Calculated properties

amorphous InGaZnO_x (In/Ga/Zn molar ratio 2/3/1), O atom (bonded to 2 In, 1 Ga and 1 Zn; 2.88 Å from the defect) at an O vacancy holding one H (charge -1; as H on metal; the missing O was bonded to 1 In and 2 Ga; nearest metals In at 1.8 Å, Ga at 1.8 Å, Ga at 2.4 Å, Zn at 2.8 Å and In at 2.9 Å) by HSE06 on r2SCAN geometries (remark: such values missed their lab check; a learned potential made the glass; metals trap two of the electrons, and in HSE06 such forms are almost never as stable as charge +1) → quadrupole coupling C_Q of ¹⁷O -1.71 MHz
ferroelectric orthorhombic hafnium oxide, Mg–La complex (Mg_Hf–La_Hf), charge 0, spin 1/2, about C1 symmetry, nucleus: Mg with 7 O at 2.00 to 2.46 Å, part of the defect, 2.46 Å from the atom with the most spin by r2SCAN on HSE06 geometries (remark: the electron may be partly the host's own) → quadrupole coupling eQVzz/h of ²⁵Mg 9.31 MHz, net spin on the atom (in its Voronoi cell) -0.001 electrons
Os2Al3 [I4/mmm], unsupported (101) film with a thickness of 0.36 nm, made, 6 atomic layers, both faces Al-terminated and cut 0.59 Å above the next Al layer, 300 K, current along [010] by PBEsol + non-self-consistent spin-orbit coupling on rescaled r2SCAN geometries (remark: not checked against measurements) → ballistic conductance per width 2.67 G₀/nm, ballistic conductance per cross-sectional area 0.568 ×10¹⁵ S/m², ratio to the bulk's ballistic conductance per area 1.00, ratio to the bulk's conductivity (at the same constant relaxation time) 0.651
amorphous indium zinc oxide with an atomic In:Zn ratio of 1:2, H atom (neighbours Zn at 1.63 Å (which has 4 O), In at 1.84 Å (4 O); nearest O at 2.54 and 2.59 Å) at an O vacancy with one H 2.6 Å away (charge -1; as H on metal; the missing O was bonded to 2 In and 1 Zn; the metals nearest to the vacant site are Zn at 1.7 Å, In at 1.7 Å, In at 1.9 Å, In at 3.2 Å and Zn at 3.7 Å) by LAK on r2SCAN geometries (remark: such values missed their lab check, which had only other elements; a learned potential made the glass; metals trap two of the electrons, and in HSE06 such forms are almost never as stable as charge +1) → quadrupole coupling C_Q of ²H 0.060 MHz, field-gradient asymmetry η 0.51
beta-silicon nitride, Ag replacing Si (Ag_Si), charge +1, spin 2, about Cs symmetry by PBEsol on HSE06 geometries (remark: the ground state is unsure) → net spin on all the Ag atoms 0.66 electrons, net spin on all the N atoms 3.25 electrons, net spin on all the Si atoms 0.10 electrons
a-InGaZnO4 with 6.9 surface OH sites per nm², band of the Zn-O stretch of O bonded to Ga, In and Zn (mixed with the In-O stretch of O bonded to Ga, In and Zn; skeletal bend at Ga bonded to five O; one mode per cell) at the reacting site before the step O-H* + O-ZnEt* → (O)2Zn* + C2H6 (earlier: ZnEt2 binds at O-H and loses Et as C2H6), 1.2 nm² cell by DFT-PBEsol (remark: one small patch, and a learned potential made the glass) → mean length of the stretching bonds 1.869 Å
low-cristobalite SiO2(101) (single-silanol coverage: 4.9 nm⁻²), band of the O-H stretch of OH bonded to Si (one mode per cell) at the reacting site before the step O-SiMe3* + ZrCl4 → O-ZrCl3* + SiMe3Cl (earlier: SiMe3(NMe2) binds at O-H and loses NMe2 as HNMe2), 1.6 nm² cell by rev-vdW-DF2 (remark: not checked against measurements) → infrared intensity (per cell, field normal to the surface) 30 km/mol
reaction Al(CH3)2Cl* → Al(CH3)Cl* + CH3* on the Al/Co termination of CoAl(110) precovered by CH3 at 6.6 per nm², 0.91 nm² cell by r2SCAN+rVV10//rev-vdW-DF2 (remark: the same calculation in rev-vdW-DF2 missed its lab check on clean surfaces' barriers; the barrier may be too high, as the path starts above the reactants' lowest state; the saddle has no imaginary mode on a rigid slab; the energy of spin polarization is rev-vdW-DF2's; the slab's lower magnetic state isn't used) → energy of the transition state relative to the gas-phase reactant 0.09 eV, energy of the transition state less that on the clean surface, both relative to the gas 1.72 eV
Al(CH3)(ads) on Ir(100), 1.19 nm² cell by rev-vdW-DF2 (remark: not checked against measurements; lies above a mixture of thinner and denser layers in rev-vdW-DF2) → mean formation energy per adsorbate (3.4 per nm², against Al(s), CH4(g) and H2(g)) -2.32 eV, mean formation energy per adsorbate (5.0 per nm², against Al(s), CH4(g) and H2(g)) -2.35 eV
dissociation of adsorbed HCOOH into adsorbed HCO and adsorbed OH on Mo(321) bearing 1.8 acetylacetonate ligands per nm², 1.67 nm² cell, acac: acetylacetonate by harmonic transition-state theory on RPBE//rev-vdW-DF2 (remark: the layer has a lower arrangement that the search missed) → log10 of the forward rate constant in s⁻¹ (200 °C) 7.6, log10 of the forward rate constant in s⁻¹ (300 °C) 8.5, log10 of the forward rate constant in s⁻¹ (400 °C) 9.2, log10 of the backward rate constant in s⁻¹ (300 °C, per site at unit coverages) -5.5
amorphous indium gallium oxide with an atomic In:Ga ratio of 1:1, H atom (of a hydroxyl; nearest O at 0.973 and 2.25 Å; its O has Ga at 2.09 Å (which has 4 O), In at 2.40 Å (6 O), In at 2.40 Å (6 O)) at interstitial H (charge -1; as a hydroxyl; nearest metals Ga at 2.6 Å, In at 2.6 Å, In at 2.6 Å, Ga at 3.1 Å and In at 3.2 Å) by DFT (r2SCAN) (remark: such values missed their lab check, which had only other elements; a learned potential made the glass; it may ionize in a larger cell; metals trap two of the electrons, and in HSE06 such forms are almost never as stable as charge +1; includes a lasting rearrangement of the glass) → quadrupole coupling C_Q of ²H 0.280 MHz, field-gradient asymmetry η 0.03
monoclinic ZrO2 [P21/c], N on O's site next to N on O's site, charge +1, spin 1/2, on the O site with 3 Zr at a mean 2.09 Å and the O site with 3 Zr at a mean 2.09 Å, about C1 symmetry, nucleus: Zr with 6 O at 2.09 to 2.27 Å and 1 N at 2.22 Å, 3.03 Å from the atom with the most spin by DD-PBE0 on HSE06 geometries (remark: the isotropic part is numerically unsure by about 3 MHz; the isotropic part lacks core polarization) → isotropic ⁹¹Zr hyperfine coupling a -59.6 MHz
amorphous gallium zinc oxide with an atomic Ga:Zn ratio of 2:1, O atom (bonded to 1 Ga and 2 Zn; 3.38 Å from the defect) at an O vacancy holding one H (charge +1; as H on metal; the missing O was bonded to 3 Ga; nearest metals Ga at 1.7 Å, Ga at 2.1 Å, Ga at 3.0 Å, Ga at 3.0 Å and Zn at 3.1 Å) by HSE06 on r2SCAN geometries (remark: such values missed their lab check; a learned potential made the glass) → quadrupole coupling C_Q of ¹⁷O 5.64 MHz
Nb2N [P-31m], Rh migration by the vacancy mechanism, on Nb's site, paired with a vacancy of Nb by PBEsol on r2SCAN geometries (remark: not checked against measurements; activation energies built on it missed their lab check) → migration barrier (within the (001) plane) 3.05 eV, upper bound on the migration barrier (in all three dimensions) 3.24 eV, top of the highest hop in which the guest moves (above the lowest guest-vacancy pair) 2.12 eV
Pca2₁ Hf0.5Zr0.5O2 with Al on 12.5% and W on 6.25% of the cation sites, stress-free, one quasi-random Hf13Zr13Al4W2O64 cell, uniform polarization reversal with oxygen crossing the cation planes, through Pbcm by r2SCAN+rVV10 → mean travel of the anions relative to the cations 0.833 Å, effective charge of an anion over its travel -2.04 e
Zn4SeS3 [P-43m], Ce replacing Zn (Ce_Zn), an ordered alloy by r2SCAN with HSE06 band edges (remark: less sure for a partly filled d or f shell; a charge may not be stable; the host's gap may be too narrow; not checked against measurements) → transition level above valence band (+2/+1) 0.11 eV, transition level below conduction band (+2/+1) 2.92 eV
wurtzite aluminum nitride, O–Hf complex (O_N–Hf_Al), charge -2, C1 symmetry by HSE06 at r2SCAN's lattice → bond length O-Al (the shortest at the defect, 72-site cell, one k-point) 1.781 Å
zinc-blende InP [F-43m], In on P's site, charge +1, spin 3/2, about Td symmetry, nucleus: In with 4 P at 2.55 to 2.57 Å, 6.49 Å from the atom with the most spin, mean of 12 alike by hybrid DFT (HSE06) (remark: the isotropic part lacks core polarization) → isotropic ¹¹⁵In hyperfine coupling a 17.4 MHz, axial ¹¹⁵In hyperfine coupling b (A∥ = a + 2b) 2.40 MHz
magnesium oxide [Fm-3m], Ti–B complex (Ti_Mg–B_Mg), charge +1, C1 symmetry, local vibrational mode: the highest of 4, mainly a stretch of O-B by PBEsol at r2SCAN's lattice (remark: its lab check passed, but had no case like this) → harmonic wavenumber 1147 cm-1
amorphous InGaZnO_x (In/Ga/Zn molar ratio 1/3/6), O atom (neighbours Ga at 1.90 Å (which has 3 O), Ga at 2.02 Å (5 O), Ga at 2.04 Å (4 O), Zn at 2.06 Å (4 O); 3.06 Å from the defect) at an O vacancy holding one H (charge 0; as H on metal; the missing O was bonded to 1 Ga and 3 Zn; nearest metals Zn at 1.8 Å, Zn at 2.0 Å, Ga at 2.2 Å, Zn at 2.5 Å and Zn at 3.2 Å) by DFT (r2SCAN) (remark: not checked against measurements; a learned potential made the glass; this form is never the stable one in HSE06) → isotropic ¹⁷O hyperfine coupling -70.2 MHz, principal ¹⁷O hyperfine value (smallest in size) -60.6 MHz, principal ¹⁷O hyperfine value (middle in size) -60.8 MHz, principal ¹⁷O hyperfine value (largest in size) -89.3 MHz
MgZn3Se4 [P-43m], Ru replacing Zn (Ru_Zn), an ordered alloy by hybrid DFT (HSE06) → distance from the Ru atom to its nearest neighbour, Se (charge -1) 2.53 Å, displacement of the Ru atom from the lattice site (charge -1) 0.00 Å
AlAs [F-43m], under a constant hydrostatic pressure of 8 GPa, in shear on (111) along [11-2], other stresses relaxed, stress and strain counted from the hydrostatic state by DFT (r2SCAN) → stiffness of the softest long-wavelength acoustic wave (at 28% shear strain) 5.7 GPa
zinc blende gallium phosphide, H interstitial (H_i), net spin 1 μB at charge 0 and 0 μB at charge -1, in a metastable form at charge 0 by hybrid DFT (HSE06) (remark: one charge is never the lowest (negative U)) → mass-weighted displacement ΔQ between the charge states (0/-1) 4.60 amu^½ Å, largest displacement of an atom between the charge states (0/-1) 0.49 Å
α-Al2O3 [R-3c], S on O's site, charge +4, S relaxed off the site, like an interstitial beside a vacancy, no free-carrier scattering, 1e20 defects/cm³, averaged over directions by PBEsol (partly with r2SCAN force constants) + T-matrix and Boltzmann transport (remark: the same calculation in r2SCAN missed its lab check on dopants that give free carriers; the defect's scattering is probably a little low) → lattice thermal conductivity at 300 K (with only the defect's force-constant change) 23.1 W/(m K)